Calculated properties

[ωB97M-V/SMD//B3LYP-D4 with no outer waters and a literature proton hydration energy] the aqueous half-reaction [Cu(C6H5N3)(H2O)5]²⁺ + e⁻ ⇌ [Cu(C6H5N3)(H2O)2]⁺ + 3 H2O, ligand, in any protonation state: benzotriazole (remark: this method missed its lab check; the method's mean absolute error on like measurements is 0.49 V; a structure keeps a stray imaginary mode): standard reduction potential vs SHE = 0.88 V
[rev-vdW-DF2] CH4 adsorbed on Ru(10-11) (remark: this method missed its lab check on binding energies): harmonic free energy of adsorption at 10 Pa (200 °C) = 0.67 eV, harmonic free energy of adsorption at 10 Pa (300 °C) = 0.84 eV, harmonic free energy of adsorption at 10 Pa (400 °C) = 1.00 eV
[r2SCAN on HSE06 geometries] sapphire (Al2O3), Al_{i} defect, charge +2, spin 1/2, about C3 symmetry, nucleus: Al with 6 O at 1.91 to 1.99 Å and 1 Al at 2.25 Å, part of the defect, 2.25 Å from the atom with the most spin (remark: this charge is never the stable one): quadrupole coupling eQVzz/h of ²⁷Al = -12.8 MHz, net spin on the atom (in its Voronoi cell) = 0.201 electrons
[scalar-relativistic PBE0] krypton–iridium neutral-atom pair in isolation, lowest electronic state found, head-on collision, by centre-of-mass energy (remark: not checked against measurements; lacks spin-orbit coupling, which matters here): distance of closest approach (at 1 eV) = 2.154 Å, distance of closest approach (at 3 eV) = 1.928 Å, distance of closest approach (at 10 eV) = 1.690 Å, distance of closest approach (at 30 eV) = 1.448 Å, distance of closest approach (at 100 eV) = 1.178 Å
[r²SCAN] Ti-doped monoclinic Hf0.5Zr0.5O2 (P21/c) with 6.25% of cation sites substituted, clamped to the polar phase's (111) plane at +2% biaxial strain, in its own lowest orientation, one quasi-random Hf15Zr15Ti2O64 cell (remark: not checked against measurements): energy relative to the polar Pca21 film = -15.8 meV per formula unit
[ωB97M-V/SMD//B3LYP-D4] intermediate in the aqueous cleavage of the Si-H bond of SiH(SiH3)2-H (a cluster model of silicon) by F⁻, 3 further explicit waters, etchant at 1 mol/L, associative path; at this point: adduct: Si-H Wiberg bond order (bond to the leaving group) = 0.92, intrinsic atomic orbital charge on the central Si = 0.41 e, intrinsic atomic orbital charge on the leaving H = -0.16 e, Si-F Wiberg bond order (new bond) = 0.26
[r2SCAN+rVV10] zirconium-doped wurtzite GaN (6.25% of the cation sites) with 2.08% compensating cation vacancies, stress-free, one quasi-random Ga44Zr3N48 cell: mean Born effective charge of Ga (perpendicular to c) = 2.66 e, mean Born effective charge of Ga (along c) = 2.78 e, mean Born effective charge of Zr (perpendicular to c) = 3.83 e, mean Born effective charge of Zr (along c) = 4.33 e, mean Born effective charge of N (perpendicular to c) = -2.68 e, mean Born effective charge of N (along c) = -2.82 e
[r²SCAN] amorphous 1:2:1 indium-gallium-zinc oxide, O atom (bonded to 1 In, 1 Ga and 2 Zn at 1.96 to 2.13 Å), defect-free, quenched sample 2 (remark: such values missed their lab check; a learned potential made the glass): quadrupole coupling C_Q of ¹⁷O = 2.12 MHz, field-gradient asymmetry η = 0.81
[RPBE on r2SCAN geometries] TaSi2 (space group P6_222, No. 180), Ru on Ta's site at the stacking fault on (0001), with a shift of 1/6[2-1-10] (remark: not checked against measurements): segregation energy (on the site nearest the fault plane, negative if bound) = 0.238 eV, segregation energy (on the lowest site near the fault, negative if bound) = -0.202 eV
[HSE06 ΔSCF on r2SCAN geometries] diamond cubic Si (space group Fd-3m, No. 227), As_{Si}–Sb_{Si} center, charge 0, atom: As with 3 Si at 2.35 to 2.36 Å, part of the defect (remark: such values missed their lab check; one k-point can split like atoms by about 0.3 eV): core-level As 3d binding-energy shift (relative to As on Si's site at charge +1) = -1.47 eV
[r2SCAN+rVV10] Ru(EtCp)2 adsorbed on amorphous HfO2 with 6.7 OH per nm², coverage 0.84 per nm², intact (remark: not checked against measurements; one small patch, and a learned potential made the glass): adsorption energy (negative if bound) = -1.40 eV
[B2GP-PLYP-D3(BJ)//ωB97X-D3(BJ)] dissociative electron capture by gaseous ZrClBr3 to give ZrBr3⁻ and atomic chlorine (remark: not checked against measurements; a ground state's spin is unsure): thermochemical threshold energy at 0 K = 3.53 eV
[r2SCAN ΔSCF on r2SCAN+rVV10 geometries] clean (110)-oriented RuAl surface, surface Al atom (bonded to 6 Ru and 3 Al, and to Ti of the adsorbate; 0.2 Å below the adsorbate-free surface's top heavy atom; one of 2 alike) beside intact adsorbed TiI4, coverage 1.00 per nm² (remark: its lab check passed, but had no case like this; partly dissociated, with a bond stretched by over 18%; its calibration, in a metal, may not carry over; at best metastable, as a reacted form is lower): core-level Al 2p3/2 binding energy (from the Fermi level, calibrated to one measured line) = 71.53 eV
[r²SCAN] SiO2:N on Si(110), Si dangling bond (backed by three Si, a centre of the Pb family) near the interface, 0.8 Å into the Si from interface 1 (remark: one site in one model; the same calculation in HSE06 failed its lab check): effective correlation energy U (charge 0) = 0.81 eV
[LAK on r2SCAN geometries] amorphous 4:2:3 indium-gallium-zinc oxide, O atom (bonded to 3 In and 1 Zn; 3.31 Å from the defect) at an O vacancy (charge 0; the missing O was bonded to 4 In; nearest metals In at 2.2 Å, In at 2.2 Å, In at 2.4 Å, In at 2.4 Å and In at 3.1 Å) (remark: such values missed their lab check; a learned potential made the glass): quadrupole coupling C_Q of ¹⁷O = 2.28 MHz
[r²SCAN] interstitial H in amorphous InGaZnO4, charge +1, as a hydroxyl whose O is bonded to Zn at 2.02 Å, Zn at 2.08 Å, In at 2.39 Å, with the next O 1.89 Å from H (remark: a learned potential made the glass; this method's wavenumbers just missed their lab check): harmonic O-H stretch wavenumber = 3464 cm-1, O-H bond length = 0.979 Å, Bader charge of H = 0.59 e
[PBEsol ΔSCF on r2SCAN+rVV10 geometries] bare CoSi2(111), ending in a Si-Co-Si trilayer, C atom (in C4F5; bonded to F and 2 C) of reacted hexafluorobutadiene (split into C4F5 (on Co and Si) and F (on Si)), coverage 0.91 per nm² (remark: not checked against measurements; other products may be lower): core-level C 1s binding-energy shift (relative to C bonded to 2 C and F in gaseous C4F6, after adding the adsorbate-free surface's work function) = -3.63 eV
[harmonic transition-state theory on rev-vdW-DF2] fragmentation of cyclo[CH(SiH3)CHCHCHCH] into Cp and SiH3 (all species adsorbed) on the (210) plane of TiSi (Si termination, axes ordered b < c < a) (remark: this method missed its lab check on barriers): log10 of the forward rate constant in s⁻¹ (200 °C) = 9.2, log10 of the forward rate constant in s⁻¹ (300 °C) = 10.0, log10 of the forward rate constant in s⁻¹ (400 °C) = 10.5, log10 of the backward rate constant in s⁻¹ (300 °C, per site at unit coverages) = 4.4, log10 of the reaction probability per collision from the gas (300 °C) = 0.0
[r2SCAN+rVV10//rev-vdW-DF2] SiCl2F adsorbed on the Si-terminated NiSi2(111) surface (remark: the same calculation in rev-vdW-DF2 missed its lab check): formation energy (against HF(g), SiH4(g), HCl(g) and H2(g)) = -3.89 eV
[LAK on r2SCAN geometries] InP (F-43m) with Se on 6.25% of the P sites (1.2×10²¹ cm⁻³), periodic array of neutral dopants, at the undoped r2SCAN+rVV10 lattice, no spin-orbit coupling (remark: the same calculation in HSE06 missed its lab check; the sampled k-points may miss some valleys): Fermi level above the valence band edge = 2.464 eV, rise of the absorption edge = 0.964 eV, optical effective mass of the electrons = 0.323 m_e, unscreened plasma energy = 2.29 eV
[RPBE//rev-vdW-DF2] reaction MoH2Cp2* → MoHCp2* + H* on Mo(110) precovered with 4.6 H per nm², 1.75 nm² cell (remark: the clean surface's value is doubtful): energy of the transition state less that on the clean surface, both relative to the gas = 0.12 eV
[rev-vdW-DF2] CH3C(C)NCHCHN on Al/Ni-terminated NiAl(110): net Bader charge on the adsorbate = -2.56 e, work function change on adsorption (one adsorbate per 0.94 nm²) = -0.90 eV, highest harmonic wavenumber of the adsorbate = 3051 cm-1
[HISS + transition-state theory with a kT/h prefactor] Si dangling bond with two N and one O back bonds near the Si(001)/Si2N2O interface, 3.4 Å into the amorphous Si2N2O from interface 2, total charge 0, reaction: Si-H + HF → Si-F + H2 (remark: one path at one site in one model; the reactants have a lower arrangement; not checked against measurements): log10 of the zero-point-corrected forward rate per second (at 125 °C) = -6.3, log10 of the zero-point-corrected forward rate per second (at 400 °C) = 1.8
[ωB97X-D3(BJ)] gaseous TiCp(OMe)2⁻, singlet, anion of: (cyclopentadienyl)dimethoxotitanium (remark: a ground state's spin is unsure; more diffuse functions might bind the anion more; the ion is at best metastable): O-Ti-O angle = 113 degrees